Calculated properties

RPBE run on pseudomorphic Ni/fcc-Co(110) (remark: the same calculation in r2SCAN+rVV10 missed its lab check on wetting) finished: energy per atom to add monolayer 1 from the unstrained bulk metal (negative if it wets) = -0.12 eV, energy per atom to add monolayer 2 from the unstrained bulk metal = 0.01 eV, energy per atom to add monolayer 3 from the unstrained bulk metal = -0.01 eV, change in surface energy from the first monolayer, against the bulk metal = -0.22 J/m², binding energy per atom of the first monolayer against free atoms (positive if bound) = 4.25 eV, energy per atom to bury the first monolayer under the substrate's top layer = 0.10 eV